Calculated properties

When gaseous CoMe(CO) (name: carbonyl(methyl)cobalt) is calculated with G0W0@ωB97X-D3(BJ)//ωB97X-D3(BJ) (remark: not checked against measurements), the binding energy of occupied level 1 (counted from the highest, with levels of like energy grouped) is 8.5 eV, the binding energy of occupied level 2 (counted from the highest, with levels of like energy grouped) is 8.6 eV, the binding energy of occupied level 3 (counted from the highest, with levels of like energy grouped) is 8.8 eV, the binding energy of occupied level 4 (counted from the highest, with levels of like energy grouped) is 9.2 eV, the binding energy of occupied level 5 (counted from the highest, with levels of like energy grouped) is 10.0 eV and the binding energy of occupied level 6 (counted from the highest, with levels of like energy grouped) is 10.1 eV.
We ran HSE06 on the O–In complex (O_i–In_Si) in diamond cubic Si (N↑ − N↓ equivalent to 0 μB at q = +1 and 1 μB at q = 0) (remark: such energies were too low in their lab check) and found that its vertical emission energy if radiative (electron capture at charge +1) is 0.69 eV and its vertical photoionization energy (hole release from charge +1) is 0.45 eV.
When the gas-phase ligand exchange AlH(CH3CH(CH3)O)(CH3) + BH3 → AlH2(CH3CH(CH3)O) + BH2CH3 is calculated with ωB97X-D3(BJ), the reaction entropy at 298 K and 1 bar is 18.3 J/(mol K) and the zero-point contribution to the reaction enthalpy is 2.0 kJ/mol.
We ran r2SCAN+rVV10 on the etch step (*O)3Si(CH3) + OH(g) → (*O)3Si(CH2•) + H2O(g) (OH• taking H) on α-cristobalite SiO2(101) with 4.9 single silanols per nm² (1.63 nm² cell) and found that its highest occupied level of the slab (after the step, with any gaseous product gone, relative to vacuum) is -6.41 eV, its lowest unoccupied level of the slab (after the step, with any gaseous product gone, relative to vacuum) is -3.18 eV and its change in the cell's outward dipole (after the step, with any gaseous product gone, from the surface before the step) is 0.00 e Å.